Computed values

Q: What does GGA-PBEsol give for tellurium replacing arsenic in In₂AlP₂As (P3m1, #156) (1 out of 4)?
A: The theoretical largest Eg near the Fermi energy is 0.535 eV and the theoretical energy separation between the highest filled and lowest empty states is 0.000 eV.